Calculated properties

crystal & case & theory & result \\
\hline
H-covered Si(110) & reaction GeH2(g) + H* → GeH3* (insertion in a surface bond) at a surface Si atom, 1.25 nm² supercell & r²SCAN+rVV10 & r(Ge-Si), bond formed, in the product geometry 2.40 Å; r(Ge-H), bond formed, in the product geometry 1.52 Å \\
clean Si(001)-2×1, with one Ga atom in the nearest like top site that isn't bonded to the site & reaction GeH4(g) → GeH3* + H* (dissociative adsorption) at the two atoms of one dimer (bare Si and bare Si), 2.36 nm² cell & r²SCAN+rVV10 & r(Ge-Si), bond formed, in the product geometry 2.37 Å; r(H-Si), bond formed, in the product geometry 1.49 Å \\